Computed values

Within r2SCAN, F-43m InP with [Si_P] = 1.2×10²¹ cm⁻³ (6.25% of P sites) (periodic dopant array, charge state q = 0, cell fixed to the undoped r2SCAN+rVV10 lattice, no SOC) (remark: not checked against measurements; the mass is rough, as the band is strongly mixed) is found to have a doped-to-undoped band velocity ratio at the Fermi surface, corrected for supercell band folding of 1.03.
Within rev-vdW-DF2, Ru_2/Si(100)-p(2×2), clean, asymmetric dimers (putative ground state, reactive adsorption included) (remark: the same calculation in r2SCAN+rVV10 missed its lab check; it reacts with the surface, and a lower structure may well be missing) is found to have an E$_b$/n relative to isolated adatoms (positive = attractive) of 0.76 eV, a formation energy per atom with respect to bulk metal of 1.00 eV and an E$_b$/n relative to isolated gas-phase atoms (positive = bound) of 6.16 eV.